Task: estimate the r2SCAN+U shifted to the HSE06 gap result for Mo2CrTlO8 in Pnma.
Answer: refractive index n (λ → ∞) 2.07, ion-clamped dielectric constant 4.27, index of refraction n for 589 nm light 2.13, long-wavelength Δn 0.017, optical birefringence at 589 nm 0.018 and Abbe's number 25

Q: What does r2SCAN+U shifted to the HSE06 gap give for RbNiSbF6 in P3?
A: The refractive index n (λ → ∞) is 1.56, the ion-clamped dielectric constant is 2.43, the index of refraction n for 589 nm light is 1.58, the long-wavelength Δn is 0.060, the optical birefringence at 589 nm is 0.066 and the Abbe's number is 41.

Task: estimate the r2SCAN+rVV10 shifted to the HSE06 gap result for MgSr2As2 in Ibam.
Answer: refractive index n (λ → ∞) 2.73, ion-clamped dielectric constant 7.46, index of refraction n for 589 nm light 3.18, long-wavelength Δn 0.070, optical birefringence at 589 nm 0.205 and E_onset (direct absorption, α = 1/μm) 1.97 eV

Task: estimate the r2SCAN+rVV10 shifted to the HSE06 gap result for LaICl2 in P2_1/m.
Answer: refractive index n (λ → ∞) 2.06, ion-clamped dielectric constant 4.24, index of refraction n for 589 nm light 2.12, long-wavelength Δn 0.067, optical birefringence at 589 nm 0.081 and Abbe's number 24

Task: estimate the r2SCAN shifted to the HSE06 gap result for BiZnIn2O6 in R3.
Answer: refractive index n (λ → ∞) 2.64, ion-clamped dielectric constant 6.94, index of refraction n for 589 nm light 2.18, long-wavelength Δn 0.344, optical birefringence at 589 nm 0.382 and E_onset (direct absorption, α = 1/μm) 1.15 eV

Task: estimate the r2SCAN+rVV10 shifted to the HSE06 gap result for Cs4PaSe4 in I-42m.
Answer: refractive index n (λ → ∞) 1.88, ion-clamped dielectric constant 3.52, index of refraction n for 589 nm light 1.93, long-wavelength Δn 0.011, optical birefringence at 589 nm 0.012 and Abbe's number 20

Task: estimate the r2SCAN+rVV10 shifted to the HSE06 gap result for CaRb2CsBr5 in Immm.
Answer: refractive index n (λ → ∞) 1.65, ion-clamped dielectric constant 2.72, index of refraction n for 589 nm light 1.68, long-wavelength Δn 0.011, optical birefringence at 589 nm 0.013 and Abbe's number 36

Q: What does r2SCAN shifted to the HSE06 gap give for BeRb2GeO4 in Fddd?
A: The refractive index n (λ → ∞) is 1.61, the ion-clamped dielectric constant is 2.59, the index of refraction n for 589 nm light is 1.62, the long-wavelength Δn is 0.063, the optical birefringence at 589 nm is 0.066 and the Abbe's number is 55.

Task: estimate the r2SCAN+U shifted to the HSE06 gap result for MoTaRa2O6 in Fm-3m.
Answer: refractive index n (λ → ∞) 2.32, ion-clamped dielectric constant 5.39, index of refraction n for 589 nm light 2.46, E_onset (direct absorption, α = 1/μm) 3.08 eV, computed offset of the absorption onset above the band gap 1.29 eV and E_onset (direct absorption, α = 10/μm) 3.19 eV

Task: estimate the r2SCAN shifted to the HSE06 gap result for AlZnCe3S7 in P6_3.
Answer: refractive index n (λ → ∞) 2.26, ion-clamped dielectric constant 5.09, index of refraction n for 589 nm light 2.32, long-wavelength Δn 0.076, optical birefringence at 589 nm 0.083 and Abbe's number 27

Q: What does r2SCAN+rVV10 shifted to the HSE06 gap give for Sr3P2 in Ia-3?
A: The refractive index n (λ → ∞) is 2.39, the ion-clamped dielectric constant is 5.69, the index of refraction n for 589 nm light is 2.76, the E_onset (direct absorption, α = 1/μm) is 2.41 eV, the computed offset of the absorption onset above the band gap is 0.38 eV and the E_onset (direct absorption, α = 10/μm) is 2.65 eV.

Task: estimate the r2SCAN+rVV10 shifted to the HSE06 gap result for C12H14N4 in P-1.
Answer: refractive index n (λ → ∞) 1.85, ion-clamped dielectric constant 3.44, index of refraction n for 589 nm light 1.92, long-wavelength Δn 0.464, optical birefringence at 589 nm 0.553 and Abbe's number 16

Task: estimate the r2SCAN shifted to the HSE06 gap result for 3C-SiC in F-43m.
Answer: refractive index n (λ → ∞) 2.47, ion-clamped dielectric constant 6.12, index of refraction n for 589 nm light 2.54, E_onset (direct absorption, α = 1/μm) 5.72 eV, computed offset of the absorption onset above the band gap 3.49 eV and E_onset (direct absorption, α = 10/μm) 5.82 eV
Experimentally, SiC (F-43m) has a refractive index of 2.639 (3C, at 633 nm, 300 K, electro-optic coefficient measurement) and an electronic permittivity of 6.52 (3C, index squared extrapolated to zero photon energy, refractive index extrapolation).

Task: estimate the r2SCAN+rVV10 shifted to the HSE06 gap result for PmNdK2S4 in P2/m.
Answer: refractive index n (λ → ∞) 2.17, ion-clamped dielectric constant 4.73, index of refraction n for 589 nm light 2.29, long-wavelength Δn 0.118, optical birefringence at 589 nm 0.150 and Abbe's number 14

Q: What does r2SCAN shifted to the HSE06 gap give for Al5As2PSe3 in Pmm2?
A: The refractive index n (λ → ∞) is 2.55, the ion-clamped dielectric constant is 6.51, the index of refraction n for 589 nm light is 2.71, the long-wavelength Δn is 0.023, the optical birefringence at 589 nm is 0.026 and the E_onset (direct absorption, α = 1/μm) is 3.41 eV.

Task: estimate the r2SCAN shifted to the HSE06 gap result for Ba2MgB2O6 in R-3m.
Answer: refractive index n (λ → ∞) 1.78, ion-clamped dielectric constant 3.18, index of refraction n for 589 nm light 1.80, long-wavelength Δn 0.083, optical birefringence at 589 nm 0.088 and Abbe's number 60